Simulation summary

Within DFT (r2SCAN), an O atom (bonded to 2 Ga and 1 Zn; 3.67 Å from the defect) at an O vacancy holding one H (charge -1; as H on metal; the missing O was bonded to 1 In, 2 Ga and 1 Zn; nearest metals Ga at 1.8 Å, In at 2.0 Å, In at 2.2 Å, Zn at 2.5 Å and In at 3.2 Å) in a-In–Ga–Zn–O with cation ratio In:Ga:Zn = 1:2:1 (remark: not checked against measurements; a learned potential made the glass; the structure isn't a minimum in HSE06; metals trap two of the electrons, and in HSE06 such forms are almost never as stable as charge +1; without the cell's charged background, about 0.2 eV higher per unit of positive charge; with the core hole its sign may differ) is found to have an initial-state O 1s binding-energy shift (relative to its element's mean in the defect-free film) of -0.44 eV and an initial-state O 1s binding-energy shift (relative to the same atom without the defect) of -0.27 eV. An O atom (bonded to 3 In; 3.25 Å from the defect) at interstitial H (charge -1; as a hydroxyl; nearest metals Ga at 2.4 Å, Zn at 2.5 Å, In at 3.1 Å, Ga at 3.4 Å and Zn at 3.6 Å) in low-density amorphous structure of InGaZnO4 at 5.53 grams per cubic centimetre was studied in DFT (r2SCAN) (remark: not checked against measurements; a learned potential made the glass; metals trap two of the electrons, and in HSE06 such forms are almost never as stable as charge +1; includes a lasting rearrangement of the glass; without the cell's charged background, about 0.2 eV higher per unit of positive charge; with the core hole its sign may differ), where its initial-state O 1s binding-energy shift (relative to its element's mean in the defect-free film) equals -0.65 eV and its initial-state O 1s binding-energy shift (relative to the same atom without the defect) equals -0.13 eV. An O atom (bonded to 1 In and 3 Zn; 3.53 Å from the defect) at an O vacancy holding one H (charge +1; as H on metal; the missing O was bonded to 4 Zn; nearest metals Zn at 1.8 Å, Zn at 1.8 Å, Zn at 2.4 Å, Zn at 2.9 Å and Zn at 3.1 Å) in amorphous In-Zn oxide (In:Zn = 1:5) was studied in DFT (r2SCAN) (remark: not checked against measurements; a learned potential made the glass; without the cell's charged background, about 0.2 eV higher per unit of positive charge; with the core hole its sign may differ), where its initial-state O 1s binding-energy shift (relative to its element's mean in the defect-free film) equals -0.04 eV and its initial-state O 1s binding-energy shift (relative to the same atom without the defect) equals -0.67 eV. An O atom (bonded to 1 In, 1 Ga and 1 Zn; to 2 In, 1 Ga and 1 Zn without the defect; 1.56 Å from the defect) at interstitial H (charge +1; as a hydroxyl; nearest metals Zn at 2.4 Å, In at 2.6 Å, In at 2.7 Å, Zn at 2.8 Å and Ga at 2.9 Å) in amorphous In-Ga-Zn oxide (In:Ga:Zn = 2:2:1) was studied in DFT (r2SCAN) (remark: not checked against measurements; a learned potential made the glass; without the cell's charged background, about 0.2 eV higher per unit of positive charge; with the core hole its sign may differ), where its initial-state O 1s binding-energy shift (relative to its element's mean in the defect-free film) equals 0.13 eV and its initial-state O 1s binding-energy shift (relative to the same atom without the defect) equals -0.32 eV. Within DFT (r2SCAN), an O atom (bonded to 3 In and 1 Ga; 3.72 Å from the defect) at interstitial H (charge -1; as a hydroxyl; nearest metals In at 2.6 Å, Ga at 2.6 Å, Ga at 2.8 Å, In at 2.8 Å and In at 3.1 Å) in amorphous In-Ga-Zn oxide (In:Ga:Zn = 10:1:1) (remark: not checked against measurements; a learned potential made the glass; it may ionize in a larger cell; metals trap two of the electrons, and in HSE06 such forms are almost never as stable as charge +1; includes a lasting rearrangement of the glass; without the cell's charged background, about 0.2 eV higher per unit of positive charge; with the core hole its sign may differ) is found to have an initial-state O 1s binding-energy shift (relative to its element's mean in the defect-free film) of 0.25 eV and an initial-state O 1s binding-energy shift (relative to the same atom without the defect) of 0.15 eV. Within DFT (r2SCAN), an O atom (bonded to 1 Ga and 2 Zn; 1.91 Å from the defect) at interstitial H (charge -1; as a hydroxyl; nearest metals Zn at 2.3 Å, In at 2.5 Å, In at 2.8 Å, Zn at 2.8 Å and Ga at 3.1 Å) in a-In–Ga–Zn–O with cation ratio In:Ga:Zn = 1:1:2 (remark: not checked against measurements; a learned potential made the glass; it may ionize in a larger cell; metals trap two of the electrons, and in HSE06 such forms are almost never as stable as charge +1; includes a lasting rearrangement of the glass; without the cell's charged background, about 0.2 eV higher per unit of positive charge; with the core hole its sign may differ) is found to have an initial-state O 1s binding-energy shift (relative to its element's mean in the defect-free film) of 0.03 eV and an initial-state O 1s binding-energy shift (relative to the same atom without the defect) of 0.40 eV. An O atom (bonded to 3 In and 1 Zn; 3.19 Å from the defect) at an O vacancy holding one H (charge +1; as H on metal; the missing O was bonded to 3 In and 1 Zn; nearest metals Zn at 1.6 Å, In at 2.1 Å, In at 2.6 Å, Zn at 3.0 Å and In at 3.0 Å) in a-In–Ga–Zn–O with cation ratio In:Ga:Zn = 5:1:3 was studied in DFT (r2SCAN) (remark: not checked against measurements; a learned potential made the glass; without the cell's charged background, about 0.2 eV higher per unit of positive charge; with the core hole its sign may differ), where its initial-state O 1s binding-energy shift (relative to its element's mean in the defect-free film) equals 0.33 eV and its initial-state O 1s binding-energy shift (relative to the same atom without the defect) equals -0.01 eV. An O atom (bonded to 3 In and 1 Ga; to 2 In and 1 Ga without the defect; 3.07 Å from the defect) at interstitial H (charge +1; as a hydroxyl; nearest metals In at 2.6 Å, In at 2.6 Å, In at 2.7 Å, In at 3.1 Å and In at 3.3 Å) in a-In–Ga–Zn–O with cation ratio In:Ga:Zn = 3:1:2 was studied in DFT (r2SCAN) (remark: not checked against measurements; a learned potential made the glass; without the cell's charged background, about 0.2 eV higher per unit of positive charge; with the core hole its sign may differ), where its initial-state O 1s binding-energy shift (relative to its element's mean in the defect-free film) equals -0.26 eV and its initial-state O 1s binding-energy shift (relative to the same atom without the defect) equals 0.10 eV. An O vacancy holding one H (charge +1) in a-In–Ga–Zn–O with cation ratio In:Ga:Zn = 2:3:1 was studied in DFT (r2SCAN) (remark: not checked against measurements; a learned potential made the glass; without the cell's charged background, about 0.2 eV higher per unit of positive charge; with the core hole its sign may differ; some sites include a lasting rearrangement of the glass), where its initial-state O 1s binding-energy shift (averaged over the O within 4 Å of the defect, relative to the same atoms without it, mean over 6 sites) equals 0.09 eV, its initial-state O 1s binding-energy shift (averaged over the O within 4 Å of the defect, relative to the same atoms without it, lowest of 6 sites) equals -0.11 eV and its initial-state O 1s binding-energy shift (averaged over the O within 4 Å of the defect, relative to the same atoms without it, highest of 6 sites) equals 0.39 eV. An O atom (bonded to 2 Ga and 1 Zn; to 1 In, 1 Ga and 1 Zn without the defect; 3.68 Å from the defect) at interstitial H (charge -1; as a hydroxyl; nearest metals Ga at 2.4 Å, Ga at 2.4 Å, In at 2.6 Å, In at 2.6 Å and Ga at 3.0 Å) in a-In–Ga–Zn–O with cation ratio In:Ga:Zn = 1:3:2 was studied in DFT (r2SCAN) (remark: not checked against measurements; a learned potential made the glass; it may ionize in a larger cell; metals trap two of the electrons, and in HSE06 such forms are almost never as stable as charge +1; without the cell's charged background, about 0.2 eV higher per unit of positive charge; with the core hole its sign may differ), where its initial-state O 1s binding-energy shift (relative to its element's mean in the defect-free film) equals -0.51 eV and its initial-state O 1s binding-energy shift (relative to the same atom without the defect) equals -0.40 eV. Within DFT (r2SCAN), an O atom (bonded to 2 In and 2 Zn; 3.01 Å from the defect) at an O vacancy (charge +2; the missing O was bonded to 2 In, 1 Ga and 1 Zn; nearest metals Zn at 1.8 Å, Ga at 2.5 Å, In at 2.6 Å, In at 2.7 Å and Zn at 3.5 Å) in a-In–Ga–Zn–O with cation ratio In:Ga:Zn = 4:2:3 (remark: not checked against measurements; a learned potential made the glass; the structure isn't a minimum in HSE06; without the cell's charged background, about 0.2 eV higher per unit of positive charge; with the core hole its sign may differ) is found to have an initial-state O 1s binding-energy shift (relative to its element's mean in the defect-free film) of 0.21 eV and an initial-state O 1s binding-energy shift (relative to the same atom without the defect) of 0.06 eV. An O atom (bonded to 4 In; 3.48 Å from the defect) at interstitial H (charge -1; as H on metal; nearest metals In at 1.9 Å, In at 1.9 Å, In at 2.7 Å, In at 2.7 Å and In at 3.4 Å) in In2O3 with an amorphous structure was studied in DFT (r2SCAN) (remark: not checked against measurements; a learned potential made the glass; usually not the lowest form at this charge; includes a lasting rearrangement of the glass; without the cell's charged background, about 0.2 eV higher per unit of positive charge; with the core hole its sign may differ), where its initial-state O 1s binding-energy shift (relative to its element's mean in the defect-free film) equals 0.28 eV and its initial-state O 1s binding-energy shift (relative to the same atom without the defect) equals 0.00 eV.